Simulation summary

formula	symmetry	theory	result	experimental value
barium disilicate	Pnma	HSE06 hybrid DFT	calculated band gap 6.60 eV	-
full-Heusler Co₂MnSi	-	r2SCAN meta-GGA	largest atomic moment 3.08 μB; magnetisation 1.34 T; size of the spin polarisation at Fermi level 100 %; lead of parallel spins over the best other order 181.9 meV per magnetic atom	ordered moment 3.57 μB (Heusler, for Mn), saturation magnetisation 1.27 T (full Heusler)
orthorhombic magnesium silicon nitride	Pna2₁	r2SCAN meta-GGA	magnetic moment 0.00 μB/atom	-
lanthanum disilicide	Cmmm	r2SCAN meta-GGA	formation energy -0.68 eV/atom	LaSi2 (I41/amd): formation enthalpy -183 kJ/mol (298 K)
CaMg2	P63/mmc	DFT (PBE)	density 1.73 g/cm³; energy above competing phases -48 meV/atom; cohesive energy 1.76 eV/atom; states at Fermi level 0.64 per eV per atom	-
Ba₃AsTe	Fddd	r2SCAN meta-GGA	magnetic moment 0.19 μB/atom	-
Fe₂NiB	Pnma	PBEsol+DMFT at 600 K with a fixed double counting	magnetic ions' share of the states at the poorer edge of the gap by DMFT, taken as 0 if there is no gap or a wide band sets it 0.0 %; mean lasting moment of the Fe atoms by DMFT 1.2 μB	-
CsCuMgF6	Imma	DFT (PBE)	largest atomic moment 1.03 μB; magnetisation 0.00 T; lead of parallel spins over the best other order -95 meV per magnetic atom	-